Calculated properties

| crystal | symmetry | system | expt. | functional | remark | result |
|---|---|---|---|---|---|---|
| FeTi3S6 | #163 | - | - | PBEsol+DMFT | - | maximum dynamically screened moment of a d shell in the paramagnetic state 3.009 μB; highest instantaneous on-site magnetic moment of the d electrons 3.142 μB |
| In3Zn8La3 | #12 | indium-site lead (Pb_In) (8-fold site), 1 out of 6 | - | PBEsol | - | ΔE_sub 0.2 eV |
| (11-20)-oriented AlInSc surface | #187 | 11.6 Å slab | - | PBEsol | - | surface formation energy 1.0 J/m2 |
| GaInZn2Pt4 | #38 | - | - | r2SCAN | doubtful: the cell and its end members may not have kept one structure | alloy formation enthalpy from the I4/mmm parent compounds Pt4Zn3Ga and Pt4In3Ga 27.44 meV per atom |
| NbW3Se7Te | P3m1 | neutral Se vacancy (site 3 of 7), 48-atom cell | - | r2SCAN+rVV10 | - | average DOS within approximately ±0.4 eV of the Fermi level 0.298 states/eV per atom |
| VSe2 | C2/m | - | - | r2SCAN+D3(BJ) | - | mean bond length at the Se site for 3-fold coordination 2.475 Å |
| Bi3Sr4LiO12 | #229 | - | - | r2SCAN | doubtful | harmonic mean of the directional hole effective masses 1.216 m_e |
| ZrNb5N6 | P-6m2 | O substituting for N (site 1 of 3), 1 in 24 | - | r2SCAN | - | a 2.996 Å; length of lattice vector c 16.78 Å; ⟨dNN⟩ (dopant site, 6-fold coordination) 2.264 Å; ΔV/V (per-atom volumes) 0.119 % |
| Ti2Cr2C3 | R-3m | (10-11) surface, 10.1 Å film | - | PBEsol | - | average DOS within approximately ±0.2 eV of the Fermi level 0.738 states/eV per atom; near-EF spin polarization 0.73 %; highest spin magnetic moment among all atomic sites 0.694 μB |
| NiAs-type TiS | - | - | - | r2SCAN+SOC | - | average DOS within approximately ±0.4 eV of the Fermi level 0.608 states/eV per atom |
| (100)-oriented In5Sr surface | #65 | 7.0 Å slab | - | r2SCAN | doubtful | average DOS within approximately ±0.2 eV of the Fermi level 0.440 states/eV per atom |
| hexagonal perovskite Nb4Ba5O15 | - | - | band gap 3.85 eV (layered perovskite) | HSE06 | - | calculated max. energy gap near EF 4.161 eV; calculated energy of the lowest unoccupied state relative to the highest occupied state 4.161 eV |
| Bi2Sr3Ba3SbCl3 | #8 | - | - | PBEsol | - | aggregate compressional wave velocity VP 2.596 km/s; shear sound speed (polycrystalline) 1.396 km/s; Debye temperature derived from elastic moduli 140.1 K |
| Ta6WC7 | C2/m | neutral C vacancy (site 3 of 4), 56-atom cell, from the pure elements | - | MACE-MPA-0 (machine-learned potential) | - | defect formation enthalpy ΔHf -0.2 eV |
| (100)-oriented PdBaP surface | #109 | 8.7 Å slab | - | TM | doubtful: it includes the strain energy of another functional's geometry | surface formation energy 0.9 J/m2 |
| KNa2VSe4 | I-42m | - | - | PBEsol | doubtful | ⟨ε∞⟩ 5.719; direction-averaged n(0) 2.391 |
| (100)-oriented InNa4Br5 surface | #87 | 9.6 Å slab | - | HSE06 | - | average nearest-neighbor distance ⟨dNN⟩ 2.895 Å; film thickness measured between the outermost atomic centers 8.296 Å; shortest interatomic distance 2.807 Å |
| (100)-oriented AlZn3Ca surface | #107 | 10.4 Å slab | - | HSE06 | - | average DOS within approximately ±0.2 eV of the Fermi level 0.396 states/eV per atom |
| Ga7NP3As3 | Cm | Sb substituting for P (site 2 of 3), 1 in 9 | - | PBE0 | doubtful: the cells may differ in a second way, such as a distortion that only some of them made, so their differences needn't come from the stated change | calculated max. energy gap near EF 1.504 eV; calculated energy of the lowest unoccupied state relative to the highest occupied state 1.504 eV |
| (001)-oriented Cu6PdPt5 surface | #10 | 13.0 Å slab | - | HSE06 | - | calculated Eg 0.0 eV |
| GaIrV | - | (10-10) slab, around 12 Å in thickness, indices relative to the ordered structure's axes, outermost Ga exchanged for In | - | PBEsol | - | E_vac − EF 4.5 eV |
| Al3Rh | #63 | - | - | PBEsol+DMFT | - | maximum dynamically screened moment of a d shell in the paramagnetic state 0.029 μB; highest instantaneous on-site magnetic moment of the d electrons 1.108 μB; effective mass enhancement 1.016 |
| Mg2Ga9Al | P4/mmm | - | - | r2SCAN+D3(BJ) | - | average DOS within approximately ±0.4 eV of the Fermi level 0.357 states/eV per atom |
| LaScPd2Ga2 | P-3m1 | - | - | PBEsol+DMFT | - | maximum dynamically screened moment of a d shell in the paramagnetic state 0.012 μB; highest instantaneous on-site magnetic moment of the d electrons 0.770 μB; effective mass enhancement 1.005 |
| Ga3CuBa2Ge4 | #115 | neutral germanium antisite on the gallium site (Ge_Ga) (5-fold site), pure-element reservoirs, 30-atom supercell | - | PBEsol | - | defect formation enthalpy ΔHf 0.4 eV |
| (11-20)-oriented Sn3In surface | #187 | 8.2 Å slab | - | r2SCAN | - | average DOS within approximately ±0.2 eV of the Fermi level 0.438 states/eV per atom |
| spinel In2CdSe4 | - | - | - | r2SCAN | - | a 11.44 Å |
| RbGdTe4 | P4/nbm | (100) surface, 6.8 Å film | - | HSE06 | - | magnetization M 1.2 μ_B/atom |
| TaSn2TiS8 | - | neutral sulfur vacancy (V_S) (next to 2 Sn and 1 Ti) in a sheet, 36-atom supercell | - | r2SCAN+SOC | - | average DOS within approximately ±0.4 eV of the Fermi level 0.137 states/eV per atom |
| FeLa2LiO6 | #148 | - | - | PBEsol+DMFT | not the ground state | maximum dynamically screened moment of a d shell in the paramagnetic state 2.835 μB; highest instantaneous on-site magnetic moment of the d electrons 3.102 μB |
| In8P5Sb3 | #1 | antimony-site arsenic (As_Sb) (site 1 of 3), 1 out of 6 | - | PBEsol | doubtful: it relaxed to a cell whose proportions differ from the given one's by over 8% | ΔE_sub -0.4 eV |
| GeSi5 | #186 | - | - | B3PW91 | - | calculated max. energy gap near EF 1.467 eV; calculated energy of the lowest unoccupied state relative to the highest occupied state 1.467 eV |